DFT results

| formula | case | functional | remark | Gibbs free energy increase at 25 °C between the two points that define the ωB97M-V barrier [kJ mol⁻¹] |
|---|---|---|---|---|
| aqueous cleavage of the Si-O bond of Si(OH)3-OAl(OH)3⁻ (a cluster model of a silicate of Al) by acid hydrolysis with H3O⁺ | 3 further explicit waters, etchant at 1 mol/L, associative path | B3LYP-D4/C-PCM | this method missed its lab check; the metal has fewer neighbors than in many solids, so may react far more easily than its film; the metal may hold too few waters; forms with a further bridge, which can be much lower, were left out | 102.4 |
| aqueous cleavage of the Si-B bond of SiH2(OH)-BH3⁻ (a cluster model of boron-doped silicon) by water | 3 further explicit waters, in pure water, direct path with no adduct | B3LYP-D4/C-PCM | this method missed its lab check | 123.6 |
| the aqueous cleavage of the Si-O bond of Si(OSiH3)3-OH (a cluster model of SiO2) by H3PO4 | 3 further explicit waters, etchant at 1 mol/L, associative path | B3LYP-D4/C-PCM | this method missed its lab check | 68.1 |
| aqueous-phase B–O bond scission by H2O, assisted by H3PO4, in the BF2–OSi(OH)3 cluster model of borosilicate glass | 3 further explicit waters, etchant at 1 mol/L, associative path | B3LYP-D4/C-PCM | this method missed its lab check | 44.0 |
| oxidation of the Si–H bond in the silicon cluster model Si(SiH3)2(OH)–H by HO2⁻ in aqueous solution | 3 further explicit waters, etchant at 1 mol/L, multistep oxidation | B3LYP-D4/C-PCM | this method missed its lab check | 62.6 |
| aqueous cleavage of the Si-H bond of Si(SiH3)(CH3)(OH)-H (a cluster model of silicon with carbon) by F⁻ | 3 further explicit waters, etchant at 1 mol/L, associative path | B3LYP-D4/C-PCM | this method missed its lab check | 102.1 |
| Si–Ge bond cleavage in Si(SiH3)2(OH)-GeH3 (a cluster model of SiGe) by HF2⁻ in aqueous solution | 3 further explicit waters, etchant at 1 mol/L, associative path | B3LYP-D4/C-PCM | this method missed its lab check; rough, as its top isn't a saddle; ωB97M-V's barriers for Ge and SiGe are far above those from measured etch rates | 78.6 |
| the aqueous cleavage of the Si-N bond of Si(OSiH3)2(NH2)-NHSiH3 (a cluster model of silicon oxynitride) by OH⁻ | 3 further explicit waters, etchant at 1 mol/L, associative path | B3LYP-D4/C-PCM | this method missed its lab check; probably overstates the barrier, as another protonated group would leave first; ωB97M-V's Si-N barriers are far below those from measured etch rates | 56.2 |
| the aqueous cleavage of the Si-C bond of Si(OH)3-CH2SiH3 (a cluster model of SiC or SiCO) by F⁻ | 1 further explicit water, etchant at 1 mol/L, associative path | B3LYP-D4/C-PCM | this method missed its lab check; B3LYP-D4 and ωB97M-V disagree, so the saddle may be misplaced; with so few waters the separated reactants lie too high, so the etchant seems too reactive | 138.9 |
| the aqueous cleavage of the In-As bond of In(OH)2(H2O)-AsH2 (a cluster model of InAs) by HBr | 3 further explicit waters, etchant at 1 mol/L, its parts already together, a path on which the metal first binds the new group | B3LYP-D4/C-PCM | this method missed its lab check; the metal has fewer neighbors than in many solids, so may react far more easily than its film; the metal may hold too few waters; ωB97M-V's barriers on metals are below measured ones | 99.7 |
| Ti(OH)3-NHTi(OH)3 + H2PO4⁻ reaction in water (Ti–N cleavage, cluster model of an oxidized Ti nitride surface) | 3 further explicit waters, etchant at 1 mol/L, a path on which the metal first binds the new group | B3LYP-D4/C-PCM | this method missed its lab check; the metal has fewer neighbors than in many solids, so may react far more easily than its film; the metal may hold too few waters; ωB97M-V's barriers on metals are below measured ones; forms with a further bridge, which can be much lower, were left out | 22.5 |
| the aqueous cleavage of the Si-Si bond of Si(SiH3)F2-SiH3 (a cluster model of silicon) by HF | no further explicit waters, etchant at 1 mol/L, direct path with no adduct | B3LYP-D4/C-PCM | this method missed its lab check | 174.7 |